With DFT (r2SCAN), we obtain for CHf₂Mg [R3m] (same cell size and shape as MgTi₂C) a mean distance to the nearest neighbour of 2.399 Å and a mean distance from the Hf site to its 3 nearest neighbours of 2.183 Å.
Calculations on WMoIr2Co4 [Amm2] (+1% biaxial strain in the (001) plane, other dimensions held) with DFT-PBEsol yield a mean distance to the nearest neighbour of 2.555 Å, a shortest distance from Ir to its first shell of neighbours of 2.565 Å and a longest distance from Ir to its first shell of neighbours of 2.725 Å.
With DFT (r2SCAN), we obtain for CaIr₂Pb₇ [I4/mmm] (same cell size and shape as CaIr₂In₇) a mean distance to the nearest neighbour of 2.861 Å and a mean distance from the Pb site to its first shell of neighbours of 3.045 Å.
Calculations on F₃In₂ [C2/m] (+1.5% (001) biaxial strain, out-of-plane dimension fixed) with hybrid DFT (HSE06) yield a mean distance to the nearest neighbour of 2.230 Å, a shortest distance from F to its first shell of neighbours of 2.157 Å and a longest distance from F to its first shell of neighbours of 2.952 Å.
Calculations on Bi₂In₅P₂Sb [C2] (+1.5% (001) biaxial strain, out-of-plane dimension fixed) with DFT (r2SCAN) yield a mean distance to the nearest neighbour of 2.692 Å, a shortest distance from Sb to its first shell of neighbours of 2.854 Å and a longest distance from Sb to its first shell of neighbours of 2.878 Å.
With r²SCAN+D3(BJ), we obtain for C₂H₄Sb₄ [P2₁/c] (+2% (010) biaxial strain, out-of-plane dimension fixed) a mean distance to the nearest neighbour of 1.910 Å, a shortest distance from C to its first shell of neighbours of 2.143 Å and a longest distance from C to its first shell of neighbours of 2.311 Å.
Calculations on delafossite silver indium oxide [R3̄m] (-3% (112̄0) biaxial strain, out-of-plane dimension fixed) with hybrid DFT (HSE06) yield a mean distance to the nearest neighbour of 2.047 Å, a shortest distance from In to its first shell of neighbours of 2.130 Å and a longest distance from In to its first shell of neighbours of 2.151 Å.
With r²SCAN+D3(BJ), we obtain for AsCl₂FO [P2₁/c] (same cell size and shape as POFCl₂) a mean distance to the nearest neighbour of 1.828 Å and a mean distance from the As site to its 2 nearest neighbours of 1.662 Å.